Simulation summary

When Sr3Au4Al4 in I-43m, #217 is calculated with r2SCAN, the reflectance trough wavelength is 490 nm and the reflectance R(λ_dip) is 52 %.
We ran r2SCAN on La2ThRe2N6 in I4/mmm, #139 and found that its reflectance trough wavelength is 580 nm and its reflectance R(λ_dip) is 27 %.
When BaAu2GaGe in I-4m2, #119 is calculated with r2SCAN, the reflectance trough wavelength is 550 nm and the reflectance R(λ_dip) is 56 %.
When YPd6P4 in P-6m2 is calculated with r2SCAN, the reflectance trough wavelength is 470 nm and the reflectance R(λ_dip) is 36 %.
When Lu2BiO2 in I4/mmm, #139 is calculated with r2SCAN, the reflectance trough wavelength is 500 nm and the reflectance R(λ_dip) is 9 %.
We ran r2SCAN on HfZn2Al in P4/mmm, #123 and found that its reflectance trough wavelength is 690 nm and its reflectance R(λ_dip) is 45 %.
We ran r2SCAN on Ca2PdAuP2 in P-6m2, #187 and found that its reflectance trough wavelength is 740 nm and its reflectance R(λ_dip) is 31 %.
When Ca2Pd6GeB in R-3m, #166 is calculated with r2SCAN, the reflectance trough wavelength is 740 nm and the reflectance R(λ_dip) is 45 %.